{"formula": "Pb2Ni2BaO7", "sg": "I4/mmm", "xc": "r²SCAN", "remark": "not the ground state", "net magnetic moment μ [μB/atom]": 0.3}